Computed values

r²SCAN gives tetragonal Bi<sub>2</sub>IrO<sub>6</sub> (P4<sub>2</sub>/mnm) a density of 9.25 g/cm3, a formation energy with respect to competing phases of 57 meV atom⁻¹, a cohesive energy of 4.20 eV/atom and a DOS at E<sub>F</sub> of 0.17 per eV per atom.
r²SCAN predicts that rhombohedral MgPtO<sub>3</sub> (R3c) has a density of 8.46 g/cm3, a formation energy with respect to competing phases of 21 meV atom⁻¹ and a cohesive energy of 4.76 eV/atom.